Computed values

DFT-r2SCAN gives O6 Te1 Y2 (No. 19) a mean Bader basin volume (Y) of 12.6 Å³, a mean Bader basin volume (Te) of 8.4 Å³ and a mean Bader basin volume (O) of 14.2 Å³.
r2SCAN+rVV10 gives As1 Au2 Ba2 Bi1 (No. 187) a reflectance (450 nm) of 41 %, a reflectance (550 nm) of 49 %, a reflectance (633 nm) of 48 % and a reflectance (650 nm) of 48 %.
DFT-r2SCAN gives Al1 Co1 Ir1 Mn1 (No. 216) a net magnetic moment of 0.00 μB per atom.
DFT-r2SCAN predicts that Al1 La2 Ni4 Si1 (No. 164) has a colour CIELAB (L*) of 78, a colour CIELAB (a*) of 1, a colour CIELAB (b*) of 4 and a colour CIELAB (C*) of 4.
DFT-r2SCAN gives HfNiAu (Cmcm) a nearest neighbours (Hf–Ni) of 2.73 Å and a nearest neighbours (Ni–Au) of 2.75 Å.
r2SCAN+U gives Ce1 Cl8 Na2 Np1 (No. 2) a mean electron effective mass of 14.00 electron masses.
r2SCAN+U+rVV10 gives Br6 Cs4 Mn1 (No. 167) a quadrupole coupling size (Br) of 88.3 MHz and a highest NQR line (Br) of 44.4 MHz.
r2SCAN+rVV10 predicts that La2 O1 Sc1 Y1 (No. 123) has a colour CIELAB (L*) of 81, a colour CIELAB (a*) of 1, a colour CIELAB (b*) of 1 and a colour CIELAB (C*) of 2.
r2SCAN+rVV10 predicts that C$_6$H$_{20}$N$_6$O$_8$Pt (No. 2) has a calculated band gap of 3.57 eV.
DFT-r2SCAN gives Mg2CuAuBi2 (Pm) a resistivity times mean free path along worst axis of 48.9 ×10⁻¹⁶ Ω m².
DFT-r2SCAN predicts that the 121Sb Mössbauer spectrum of F6 Sb1 Zn1 (No. 148) has an isomer shift against InSb (Sb) of -2.67 mm/s, a quadrupole coupling (Sb) of 0.38 mm/s, a field gradient Vzz (Sb) of -0.86 ×10²¹ V/m² and a field gradient's asymmetry (Sb) of 0.00.
DFT-r2SCAN gives SrAu2Al3 (C2/m) a shear modulus of 41.3 GPa, a Young's modulus of 107 GPa, a Poisson ratio of 0.29, a density of 7.65 g/cm³, a hydrostatic bulk modulus of 85.2 GPa and a universal anisotropy index of 0.15.